Computed values

Task: estimate the r²SCAN result for vacancy-assisted rhodium migration in RuAl intermetallic (Pm-3m) (substitutional on the Al site, paired with an Al vacancy, chemical potentials limited by the elemental phases or spontaneous vacancy formation, competing compounds neglected) (remark: this method missed its lab check; a lower, disordered structure isn't counted; an upper bound; the vacancy wasn't relaxed in its final electronic state; diffusion in real samples may be far faster).
Answer: activation energy of diffusion with equilibrium vacancies (Ru-rich) 5.32 eV and activation energy of diffusion with equilibrium vacancies (Al-rich) 6.74 eV

Q: What does RPBE on r2SCAN geometries give for vacancy-assisted potassium migration in RuTi intermetallic (Pm-3m) (substitutional on the Ru site, paired with a Ru vacancy, chemical potentials limited by the elemental phases or spontaneous vacancy formation, competing compounds neglected) (remark: the same calculation in r2SCAN missed its lab check; diffusion in real samples may be far faster)?
A: The activation energy of diffusion with equilibrium vacancies (Ru-rich) is 5.82 eV and the activation energy of diffusion with equilibrium vacancies (Ti-rich) is 4.34 eV.

Q: What does PBEsol on r2SCAN geometries give for vacancy-assisted silver migration in VN (vanadium nitride) (P-6m2) (substitutional on the V site, paired with a V vacancy, chemical potentials limited by the elemental phases or spontaneous vacancy formation, competing compounds neglected) (remark: the same calculation in r2SCAN missed its lab check; a structure wasn't relaxed in its final electronic state; diffusion in real samples may be far faster)?
A: The activation energy of diffusion with equilibrium vacancies (V-rich) is 7.26 eV and the activation energy of diffusion with equilibrium vacancies (N-rich) is 4.50 eV.

Task: estimate the PBEsol on r2SCAN geometries result for Cd migration by the vacancy mechanism in Ta2C (P-3m1) (on Ta's site, paired with a vacancy of Ta, rich limits set by the pure elements or spontaneous vacancies, ignoring other compounds) (remark: the same calculation in r2SCAN missed its lab check; diffusion in real samples may be far faster).
Answer: activation energy of diffusion with equilibrium vacancies (Ta-rich) 8.50 eV and activation energy of diffusion with equilibrium vacancies (C-rich) 7.50 eV

Q: What does PBEsol on r2SCAN geometries give for vacancy-assisted rhenium migration in HfC (hafnium carbide) (Fm-3m) (substitutional on the Hf site, paired with a Hf vacancy, chemical potentials limited by the elemental phases or spontaneous vacancy formation, competing compounds neglected) (remark: the same calculation in r2SCAN missed its lab check; a lower path may be missing; diffusion in real samples may be far faster)?
A: The activation energy of diffusion with equilibrium vacancies (Hf-rich) is 12.44 eV and the activation energy of diffusion with equilibrium vacancies (C-rich) is 11.23 eV.

Task: estimate the PBEsol on r2SCAN geometries result for vacancy-assisted rhenium migration in Ni3Si (nickel silicide) (Pm-3m) (substitutional on the Ni site, paired with a Ni vacancy, chemical potentials limited by the elemental phases or spontaneous vacancy formation, competing compounds neglected) (remark: the same calculation in r2SCAN missed its lab check; diffusion in real samples may be far faster).
Answer: activation energy of diffusion with equilibrium vacancies (Ni-rich) 2.68 eV and activation energy of diffusion with equilibrium vacancies (Si-rich) 1.98 eV

Q: What does PBEsol on r2SCAN geometries give for vacancy-assisted gallium migration in CoSi2 (cobalt silicide) (Fm-3m) (substitutional on the Si site, paired with a Si vacancy, chemical potentials limited by the elemental phases or spontaneous vacancy formation, competing compounds neglected) (remark: the same calculation in r2SCAN missed its lab check; a structure wasn't relaxed in its final electronic state; a saddle isn't fully relaxed; an upper bound; diffusion in real samples may be far faster)?
A: The activation energy of diffusion with equilibrium vacancies (Co-rich) is 3.23 eV and the activation energy of diffusion with equilibrium vacancies (Si-rich) is 4.10 eV.

Q: What does optB86b-vdW on r2SCAN geometries give for vacancy-assisted antimony migration in W2C (tungsten carbide) (P-31m) (substitutional on the W site, paired with a W vacancy, chemical potentials limited by the elemental phases or spontaneous vacancy formation, competing compounds neglected) (remark: the same calculation in r2SCAN missed its lab check; diffusion in real samples may be far faster)?
A: The activation energy of diffusion with equilibrium vacancies (W-rich) is 3.62 eV and the activation energy of diffusion with equilibrium vacancies (C-rich) is 3.54 eV.

Task: estimate the PBEsol on r2SCAN geometries result for vacancy-assisted zirconium migration in NbN (niobium nitride) (P-6m2) (substitutional on the Nb site, paired with a Nb vacancy, chemical potentials limited by the elemental phases or spontaneous vacancy formation, competing compounds neglected) (remark: the same calculation in r2SCAN missed its lab check; diffusion in real samples may be far faster).
Answer: activation energy of diffusion with equilibrium vacancies (Nb-rich) 6.48 eV and activation energy of diffusion with equilibrium vacancies (N-rich) 3.82 eV

Q: What does optB86b-vdW on r2SCAN geometries give for vacancy-assisted beryllium migration in TaN (tantalum nitride) (P-62m) (substitutional on the Ta site, paired with a Ta vacancy, chemical potentials limited by the elemental phases or spontaneous vacancy formation, competing compounds neglected) (remark: the same calculation in r2SCAN missed its lab check; may not be converged with the cell's size; diffusion in real samples may be far faster)?
A: The activation energy of diffusion with equilibrium vacancies (Ta-rich) is 6.86 eV and the activation energy of diffusion with equilibrium vacancies (N-rich) is 4.18 eV.

Task: estimate the r²SCAN result for vacancy-assisted gold migration in ZrB2 (zirconium boride) (P6/mmm) (substitutional on the Zr site, paired with a Zr vacancy, chemical potentials limited by the elemental phases or spontaneous vacancy formation, competing compounds neglected) (remark: this method missed its lab check; may not be converged with the cell's size; diffusion in real samples may be far faster).
Answer: activation energy of diffusion with equilibrium vacancies (Zr-rich) 9.34 eV and activation energy of diffusion with equilibrium vacancies (B-rich) 6.14 eV

Task: estimate the PBEsol on r2SCAN geometries result for vacancy-assisted iridium migration in MoC (molybdenum carbide) (P-6m2) (substitutional on the Mo site, paired with a Mo vacancy, chemical potentials limited by the elemental phases or spontaneous vacancy formation, competing compounds neglected) (remark: the same calculation in r2SCAN missed its lab check; diffusion in real samples may be far faster).
Answer: activation energy of diffusion with equilibrium vacancies (Mo-rich) 9.43 eV and activation energy of diffusion with equilibrium vacancies (C-rich) 8.98 eV

Task: estimate the PBEsol on r2SCAN geometries result for Ni migration by the vacancy mechanism in Ru2Al3 (I4/mmm) (on Al's site, paired with a vacancy of Al, rich limits set by the pure elements or spontaneous vacancies, ignoring other compounds) (remark: the same calculation in r2SCAN missed its lab check; an upper bound; diffusion in real samples may be far faster).
Answer: activation energy of diffusion with equilibrium vacancies (Ru-rich) 2.80 eV and activation energy of diffusion with equilibrium vacancies (Al-rich) 3.92 eV

Task: estimate the RPBE on r2SCAN geometries result for W migration by the vacancy mechanism in NbAl3 (I4/mmm) (starting from W on Al's site and a vacancy of Al, whose lowest pair has W moved to Nb's site, rich limits set by the pure elements or spontaneous vacancies, ignoring other compounds) (remark: the same calculation in r2SCAN missed its lab check; an upper bound; diffusion in real samples may be far faster).
Answer: activation energy of diffusion with equilibrium vacancies (Nb-rich) 2.09 eV and activation energy of diffusion with equilibrium vacancies (Al-rich) 2.65 eV

Q: What does r²SCAN give for Pt migration by the vacancy mechanism in TiB2 (P6/mmm) (on Ti's site, paired with a vacancy of Ti, rich limits set by the pure elements or spontaneous vacancies, ignoring other compounds) (remark: this method missed its lab check; may not be converged with the cell's size; diffusion in real samples may be far faster)?
A: The activation energy of diffusion with equilibrium vacancies (Ti-rich) is 9.78 eV and the activation energy of diffusion with equilibrium vacancies (B-rich) is 6.41 eV.

Q: What does RPBE on r2SCAN geometries give for Mn migration by the vacancy mechanism in RuSi (Pm-3m) (on Ru's site, paired with a vacancy of Ru, rich limits set by the pure elements or spontaneous vacancies, ignoring other compounds) (remark: the same calculation in r2SCAN missed its lab check; an upper bound; sensitive to the numerical settings; diffusion in real samples may be far faster)?
A: The activation energy of diffusion with equilibrium vacancies (Ru-rich) is 4.89 eV and the activation energy of diffusion with equilibrium vacancies (Si-rich) is 4.42 eV.